First-principles data

formula	symmetry	case	theory	remark	result
Ti5Si3	P63/mcm	dissolved Ta, rich limits set by the pure elements or spontaneous vacancies, ignoring other compounds	optB86b-vdW on r2SCAN geometries	the same calculation in r2SCAN missed its lab check	equilibrium activation energy for diffusion by the Ti vacancy mechanism, relative to its most stable site (Ti-rich limit) 5.85 eV; activation energy for Ti-vacancy-mediated diffusion at equilibrium under Si-rich conditions, referenced to the most stable site 4.61 eV
gas-phase negative-ion formation process OsO + e⁻ → O + Os⁻	-	-	ωB97M-V//ωB97X-D3(BJ)	not checked against measurements; a ground state's spin is unsure; spin-contaminated; lacks the spin-orbit correction	minimum energy thermochemically required for the reaction at 0 K 4.04 eV
amorphous In-Ga-Zn oxide (In:Ga:Zn = 2:1:1)	-	O atom (bonded to 1 In, 1 Ga and 2 Zn at 1.83 to 2.22 Å), defect-free, quenched sample 7	HSE06 on r2SCAN geometries	such values missed their lab check; a learned potential made the glass	¹⁷O C_Q 2.19 MHz
Σ29 (423)[11-2] symmetric tilt grain boundary in CsCl-type IrAl	-	-	RPBE	not checked against measurements	grain boundary energy 1.314 J m-2